Calculations on the neutral Ni self-interstitial (Ni$_{\mathrm{i}}$) in PdNiIn$_4$ in Fmmm, orthorhombic (24-atom host supercell) with PBEsol+DMFT yield a long-time d-shell moment in the paramagnet (maximum over sites) of 0.047 μ_B and a largest unscreened (instantaneous) d-shell local moment of 0.954 μ_B.

Calculations on Rb$_2$ZrBr$_5$Cl in I4mm, tetragonal with GGA-PBEsol yield a highest phonon frequency at q = 0 for the cell used in the calculation of 302.5 1/cm and a formation energy referenced to the Fm-3m phases of Rb$_2$ZrBr$_6$ and Rb$_2$ZrCl$_6$ of 1.557 meV atom⁻¹.

Calculations on B substituting for S in Sc4SbS2 in P21/m (1 in 8) with PET-MAD-S 1.6 (machine-learned potential) yield an energy of substitution of 2.9 eV.

Calculations on SrMg5Se6 in C2/m with LDA (remark: doubtful: it includes the strain energy of another functional's geometry) yield an enthalpy of formation of -1.4 eV/atom.

With PET-OMat-S (machine-learned potential), we obtain for Cd substituting for Ga in Mg4In5Ga in P4/mmm (1 in 4) an energy of substitution of 0.0 eV.

With r²SCAN, we obtain for the neutral Ga self-interstitial (Ga$_{\mathrm{i}}$) in In$_5$GaP$_3$As$_3$ in Pmm2, orthorhombic (pure-element reservoirs, 24-atom supercell) (remark: doubtful) a formation energy E$_f$ of 2.7 eV.

Calculations on a Cr-for-Hg substitution (Cr$_{\mathrm{Hg}}$) in zincblende mercury(II) selenide in F-43m, cubic (on 1 of 16 sublattice sites) with HSE06 (remark: doubtful: it includes the strain energy of another functional's geometry) yield an energy of substitution of -0.1 eV.

Experiment gives undoped SnSe (orthorhombic distorted rock salt) a band gap of 0.9 eV (300 K, indirect). Calculations on B substituting for Sn in rock-salt SnSe in Fm-3m (1 in 16) with HSE06 yield a theoretical maximum bandgap in the neighbourhood of the Fermi energy of 0.410 eV and a theoretical HOMO-LUMO energy gap ΔE$_{HL}$ of 0.000 eV.

With MS0, we obtain for FrCuO in Cmcm, orthorhombic (remark: doubtful: it includes the strain energy of another functional's geometry) an enthalpy of formation of -1.0 eV/atom.

Calculations on an In-for-Mo substitution (In$_{\mathrm{Mo}}$) (next to 1 S, 2 Se and 3 Te) in Mo$_3$S$_2$SeTe$_3$ in Cm, monoclinic (on 1 of 15 sublattice sites) with rVV10 yield an energy of substitution of 3.4 eV.

With HISS, we obtain for the (100) surface of UMn4P2 in P42/mnm (10.4 Å film) (remark: doubtful) a theoretical band-gap energy of 0.0 eV.

Calculations on MnCr3Al4B4 in Cm with GGA-PBEsol yield an enthalpy of formation of -0.4 eV/atom.

Calculations on Au3InSb2 in I4/mmm with BEEF-vdW yield a DOS within ~0.2 eV of E$_F$ of 0.417 states/eV per atom.

Calculations on the (010) surface of Hf2NiGeSi in C2/m (7.7 Å film) with BEEF-vdW (remark: doubtful: it includes the strain energy of another functional's geometry) yield a surface energy γ of 2.3 J/m2.

With HSEsol, we obtain for the (110) surface of Ti4Ga5Sn in P4/m (9.0 Å film) a DOS within ~0.2 eV of E$_F$ of 0.403 states/eV per atom.

With r²SCAN+SOC, we obtain for a Pd-for-Mo substitution (Pd$_{\mathrm{Mo}}$) in gamma-molybdenum monocarbide (on 1 of 18 sublattice sites) a DOS within ~0.4 eV of E$_F$ of 0.273 states/eV per atom.

With HSE06, we obtain for the (0 1 0) face of Ba$_2$RuO$_2$Se$_2$ in C2/m, monoclinic (slab thickness = 6.0 Å) a maximum spin magnetic moment on a single atom of 1.408 μ_B.

Calculations on a F-for-N substitution (F$_{\mathrm{N}}$) in Ca$_4$Pd$_2$N in I4/mmm, tetragonal (on 1 of 5 sublattice sites) with r²SCAN yield a cell parameter a of 4.682 Å, a c-axis lattice parameter of 14.91 Å, a mean dopant–neighbour distance over the 6 closest atoms of 2.504 Å and a relative change in mean atomic volume of 0.155 %.

With HSE06, we obtain for the (10-11) face of BaBi$_2$O$_6$ in P-31m, trigonal (slab thickness = 14.8 Å) an average distance from each atom to its closest neighbor of 2.135 Å, a film thickness t from the outermost nuclear positions of 13.32 Å and a shortest interatomic distance d$_{min}$ of 1.953 Å.

With r²SCAN, we obtain for a Rh-for-Zr substitution (Rh$_{\mathrm{Zr}}$) in lanthanum zirconium oxide pyrochlore (on 1 of 8 sublattice sites) a total spin magnetic moment of the cell of 1 μ_B and a maximum spin magnetic moment on a single atom of 0.644 μ_B.

Calculations on a sheet of SnPt2Se6 with HSE06 yield a conduction band minimum below the vacuum level of 4.0 eV.

With r²SCAN, we obtain for the (1 0 0) face of LaScPt$_2$Zn in I-4m2, tetragonal (slab thickness = 4.1 Å) an electron work function of 3.3 eV.

With SevenNet-0 (machine-learned potential), we obtain for a neutral Si-on-Hf antisite (Si$_{\mathrm{Hf}}$) in HfGeSi$_2$O$_8$ in Immm, orthorhombic (pure-element reservoirs, 48-atom supercell) a formation energy E$_f$ of 2.4 eV.

With HSE06, we obtain for the (1 1 0) face of Zr$_4$ZnIn in C2/m, monoclinic (slab thickness = 3.6 Å) an electron work function of 3.3 eV.